Calculated properties

clean tungsten (110) surface, reaction HfCl4 → HfCl3* + Cl* at a full inhibitor layer of HCOOH (bound by HCOOH → CHO2* + ½ H2; 7.4 per nm²), 1.48 nm² supercell by optB88-vdW//r2SCAN+rVV10 (remark: not checked against measurements; the inhibitors move aside, over an unknown barrier) -> TS energy relative to separated reactants -0.36 eV, activation barrier from the adsorbed state 1.22 eV, ΔETS, inhibited minus uninhibited surface, each at its best site 2.08 eV, reaction energy from the separated reactants to the adsorbed products -1.00 eV
methylated a-SiO₂ (SiOCH model) with 2.8 Si-CH₃ and 1.4 OH per nm², reaction [C4H12NSi]* + Ru(chd)(CO)3 → [C4H12NSi]Ru(chd)(CO)2* + CO (Ru(chd)(CO)3 = tricarbonyl(1,3-cyclohexadiene)ruthenium) at a full inhibitor layer of bis(dimethylamino)dimethylsilane (bound by SiMe2(NMe2)2 + H* → SiC4H12N* + C2H7N; 0.7 per nm²), 1.45 nm² supercell by optB88-vdW//r2SCAN+rVV10 (remark: not checked against measurements; an unconfirmed saddle; one patch of a glass that a learned potential made; the slab may have a lower form) -> TS energy relative to separated reactants 1.04 eV, activation barrier from the adsorbed state 1.88 eV